First-principles data

When the tin silicate model compound Si(OH)3-OSn(OH)3 undergoing Si–O cleavage by HF in aqueous medium (extra explicit waters: 3, etchant: 1 M, mechanism: associative) is calculated with ωB97M-V/SMD//B3LYP-D4 (remark: this method missed its lab check; includes the metal's uptake of water; the metal may hold too few waters; forms with a further bridge, which can be much lower, were left out), the electronic energy ΔE of the prereaction complex referenced to the free reactants is -117.6 kJ/mol, the E_el(TS1, Si-F formation) − E_el(separated reactants) is -58.4 kJ/mol, the electronic energy ΔE of the addition intermediate referenced to the free reactants is -123.0 kJ/mol, the ΔE(TS2, Si–O cleavage) relative to separated reactants is -101.7 kJ/mol and the ΔE_elec of the product complex vs. separated reactants is -111.9 kJ/mol.